1. Cu2IrMg4 (space group R-3m): r²SCAN (ρλ)_max (worst transport axis) 14.4 ×10⁻¹⁶ Ω m²
2. BiSn4Sr3 (space group I4/mcm): r²SCAN (ρλ)_max (worst transport axis) 41.1 ×10⁻¹⁶ Ω m²
3. HfN5Sc5 (space group C2/m): r²SCAN (ρλ)_max (worst transport axis) 22.4 ×10⁻¹⁶ Ω m²
4. AlGa3Zn4 (space group C2/m): r²SCAN (ρλ)_max (worst transport axis) 13.5 ×10⁻¹⁶ Ω m²
5. Ca3Au2Bi3 (space group Cmcm): r²SCAN+rVV10 (ρλ)_max (worst transport axis) 37.6 ×10⁻¹⁶ Ω m²
6. AuNNi3 (space group Cmmm): r²SCAN (ρλ)_max (worst transport axis) 21.1 ×10⁻¹⁶ Ω m²
7. Sr2Sn3Ge (space group Pmm2): r²SCAN (ρλ)_max (worst transport axis) 24.4 ×10⁻¹⁶ Ω m²
8. Ba2O5V2 (space group P4/mmm): r²SCAN+U (ρλ)_max (worst transport axis) 214 ×10⁻¹⁶ Ω m²
9. Al4Ni15Pd (space group P4/mmm): r²SCAN (ρλ)_max (worst transport axis) 21.5 ×10⁻¹⁶ Ω m², spin polarisation of the current 19 %
10. Ca2GaTcO6 (space group P21/c): r²SCAN (ρλ)_max (worst transport axis) 228 ×10⁻¹⁶ Ω m², spin polarisation of the current 100 %
11. MoPtRh2 (space group Ama2): r²SCAN (ρλ)_max (worst transport axis) 16.8 ×10⁻¹⁶ Ω m²
12. Cu2FeO9Sr3 (space group P-3m1): r²SCAN (ρλ)_max (worst transport axis) 147 ×10⁻¹⁶ Ω m²